First-principles data

one Mo atom adsorbed on two Ru monolayers grown pseudomorphically on Cu(111) by r2SCAN+rVV10 (remark: not checked against measurements; the adatom is partly embedded, or the surface buckles under it; probably depends on the cell's size; the slab's magnetism may be an artefact; the added element's arrangement is assumed) => hopping diffusion barrier in the easiest direction 0.588 eV, barrier for exchange with a surface atom 1.204 eV
single Mo adatom on Mo(110) at +1.5% biaxial strain by RPBE (remark: not checked against measurements) => hopping diffusion barrier in the easiest direction 0.564 eV